optPBE-vdW gives a neutral As-on-Al antisite (next to 1 As and 3 P) in GaAl6P4As3 (Imm2) (28-atom cell, from the pure elements) (remark: doubtful: it includes the strain energy of another functional's geometry) a formation energy E_f of 2.83 eV.
DFT (LDA) predicts that the (001) surface of perovskite SrIrO3 (Pnma) (5.5 Å film) (remark: doubtful: it includes the strain energy of another functional's geometry) has a surface energy per unit area of 1.50 J/m2.
r2SCAN+rVV10 predicts that vanadium substituting for titanium in TiSe2O6 (R3, rhombohedral) (1-in-4 replacement) (remark: doubtful: it includes the strain energy of another functional's geometry) has a substitution energy of 2.70 eV.
BEEF-vdW gives HfSn2S4Se2 (C2/m, monoclinic) a theoretical minimum vertical band gap of 0.672 eV.
r2SCAN+SOC predicts that the (010) face of Cs2PdS2 (Immm, orthorhombic) (film thickness 14.7 Å) has a conduction band minimum below the vacuum level of 2.90 eV.
v2-sregTM gives Fe substituting for Rh (site 1 of 2) in NbRh (Pmma) (1 in 12) a density of states within about 0.4 eV of the Fermi energy of 0.935 states/eV per atom.
PET-OMAD-S (machine-learned potential) gives Au4Ag2Cd3 (C2/m) a compression modulus of 112 GPa.
DFT (r2SCAN) gives oxygen substituting for carbon (next to 6 Nb) in TiNb5C2N4 (P1, triclinic) (1-in-8 replacement) an a-axis lattice constant of 3.115 Å, a lattice constant b of 6.281 Å, a lattice parameter c of 6.961 Å, a mean dopant-site bond length (CN = 6) of 2.370 Å and a relative change in mean atomic volume of 0.095 %.
PBEsol+DMFT gives Fe5Co4Si3 (Imm2, orthorhombic) a largest persistent d-electron local moment in the paramagnet of 2.462 μB and a maximum short-time (τ = 0) d-shell moment of 2.689 μB.
DFT (LDA) gives a (100) film of Fe2Pt2Ni5 (about 12 Å thick (on the ordered crystal's own axes)) a net magnetic moment μ of 1.07 μB/atom.
AM05 gives a neutral selenium-site vacancy (site 2 of 3) in Sc5TeSe5 (P-1, triclinic) (33-atom cell, chemical potentials of the pure elements) (remark: doubtful: it includes the strain energy of another functional's geometry) a formation energy E_f of 4.13 eV.
hybrid DFT (HSE06) predicts that lead substituting for antimony (site 1 of 2) in Zr2TiNi4Sb4 (I-42m, tetragonal) (1-in-12 replacement) has a theoretical largest energy gap near the Fermi level of 0.325 eV and a theoretical highest occupied to lowest unoccupied eigenvalue gap of 0.000 eV.
DFT (r2SCAN) gives a neutral titanium-site vacancy in In2TiO5 (indium titanate) (Cmcm, orthorhombic) (simulation box of 32 atoms) a net spin magnetization integrated over the cell of 2 μB and a maximum local spin moment of 0.619 μB.
DFT-PBEsol predicts that the (010) face of Ti3Pt2NiGe3 (Imm2, orthorhombic) (film thickness 12.3 Å) has a conduction band minimum below the vacuum level of 4.27 eV.
vdW-DF3-opt1 predicts that PdAuNiSn2 (P3m1) has a density of states within about 0.2 eV of the Fermi energy of 0.416 states/eV per atom.
PET-OMat-S (machine-learned potential) predicts that Au6Cu (I4/mmm, tetragonal) (remark: doubtful: the cells may differ in a second way, such as a distortion that only some of them made, so their differences needn't come from the stated change) has a compression modulus of 133 GPa.